Crystal & Functional & Remark & Result \\
\hline
CN_S defect in free-standing single-layer 2H-WS2 & HSE06 & a lower bound, as the guest's own compounds aren't counted; not checked against measurements & zero-charge formation energy under tungsten-rich conditions, with carbon from graphite and nitrogen from N2 gas 2.70 eV; zero-charge formation energy under sulfur-rich conditions, with carbon from graphite and nitrogen from N2 gas 4.07 eV \\
substitutional N on the S site in a freestanding puckered GeS monolayer & rev-vdW-DF2 & not checked against measurements & E_form (neutral) relative to the isolated N2 molecule and α-S 1.99 eV \\
an adatom of K on free-standing monolayer 2H-MoS2 & r2SCAN+rVV10 & depends on the cell's size; not checked against measurements & formation energy of the neutral defect relative to bulk bcc K -1.15 eV \\
arsenic on the boron site in freestanding monolayer h-BN & rev-vdW-DF2 & depends on the cell's size; not checked against measurements & formation energy in the 0 charge state from solid As and α-B 3.98 eV \\
substitutional N at the Se site in a freestanding 2H-WSe2 monolayer under a compressive biaxial strain of 2% & r2SCAN+rVV10 & not checked against measurements & neutral defect formation energy referenced to N2 gas and solid Se 0.94 eV \\
monolayer of GaTe in vacuum with two neighboring tellurium atoms missing from the same plane & rev-vdW-DF2 & depends on the cell's size; not checked against measurements & E_f(q = 0), referenced to bulk Te 3.88 eV; E_f (q = 0, Ga-rich) 2.73 eV; E_f (q = 0, Te-rich) 3.88 eV \\
single S atom adsorbed on suspended single-layer black phosphorus & r2SCAN+rVV10 & not checked against measurements & neutral formation energy referenced to α-S -0.01 eV \\
Pt-site Ir in free-standing 1T-PtS2 single layer & HSE06 & a hybrid suits the metal reservoir poorly; a lower bound, as the guest's own compounds aren't counted; not checked against measurements & neutral defect formation energy (Pt-rich, Ir from fcc Ir) 0.74 eV; neutral defect formation energy (S-rich, Ir from fcc Ir) -0.70 eV \\
O_Bi point defect in suspended monolayer BiOCl & rev-vdW-DF2 & not checked against measurements & neutral defect formation energy referenced to O2 gas and solid Bi 6.32 eV \\
vacancy of Se beside a vacancy of Se across the layer in free-standing monolayer SnSe (puckered) & rev-vdW-DF2 & depends on the cell's size; not checked against measurements & E_f(q = 0), referenced to bulk Se 3.59 eV; E_f (q = 0, Sn-rich) 2.22 eV; E_f (q = 0, Se-rich) 3.59 eV \\
Sn on Ga's site in free-standing monolayer GaSe & HSE06 & not checked against measurements & formation energy when neutral (from α-Sn and solid Ga) 1.89 eV \\
CH group replacing one S atom in a suspended 1T-SnS2 monolayer & HSE06 & a lower bound, as the guest's own compounds aren't counted; not checked against measurements & zero-charge formation energy under tin-rich conditions, with carbon from graphite and hydrogen from H2 gas 2.88 eV; zero-charge formation energy under sulfur-rich conditions, with carbon from graphite and hydrogen from H2 gas 3.56 eV \\
S adsorbed on free-standing single-layer 2H-MoSe2 & rev-vdW-DF2 & not checked against measurements & neutral formation energy referenced to α-S 1.28 eV \\
vanadium incorporated in place of hafnium in a single 1T-HfS2 layer in vacuum & HSE06 & a hybrid suits the metal reservoir poorly; a lower bound, as the guest's own compounds aren't counted; not checked against measurements & E_f (q = 0, Hf-rich, μ_V = μ(bcc V)) 2.60 eV; E_f (q = 0, S-rich, μ_V = μ(bcc V)) -2.72 eV \\
O on As's site in free-standing monolayer arsenene (buckled honeycomb) & HSE06 & depends on the cell's size; not checked against measurements & neutral defect formation energy referenced to O2 gas and solid As -0.06 eV; formation energy when neutral (with As from the monolayer itself and the rest from the elements) -0.09 eV \\
substitutional Ga on the Sn site in a freestanding puckered SnS monolayer & r2SCAN+rVV10 & not checked against measurements & formation energy in the 0 charge state from solid Ga and α-Sn 0.53 eV \\
substrate-free 1L-InSe with one adsorbed Pt atom & rev-vdW-DF2 & not checked against measurements & formation energy of the neutral defect relative to bulk fcc Pt 1.62 eV \\
Co atom at an interstitial site inside a suspended 2H-MoTe2 monolayer & rev-vdW-DF2 & not checked against measurements & neutral formation energy referenced to hcp Co 1.28 eV \\
Nb on Mo's site in free-standing monolayer MoSSe (Janus 2H) & HSE06 & not checked against measurements & formation energy of the neutral defect, referenced to bcc Nb and bcc Mo -0.44 eV \\